Simulation summary

- bare Pt(111) versus amorphous SiO2 with 4.1 OH per nm², initial uptake of bis(cyclopentadienyl)dihydridomolybdenum with no inhibitor, precursor at 10 Pa: transition-state theory on optB88-vdW//r²SCAN+rVV10 (no better than guessing on published processes) (remark: r2SCAN+rVV10 missed its lab check on sticking probabilities; first steps on ideal surfaces, not a film's selectivity; one patch of a glass that a learned potential made; the limits are for a further step that takes 1 s or no time; the slab has a lower form; this approach missed its lab check on selectivity; uptake on Pt(111) may be too high; uptake on SiO2 may be too high) lower bound on log10 of the ratio of uptake rates, Pt(111) to SiO2, at 150 °C 0.0, lower bound on log10 of the ratio of uptake rates, Pt(111) to SiO2, at 250 °C 1.1, upper bound on log10 of the uptake-rate ratio, Pt(111) to SiO2, at 150 °C 2.9, upper bound on log10 of the uptake-rate ratio, Pt(111) to SiO2, at 250 °C 3.2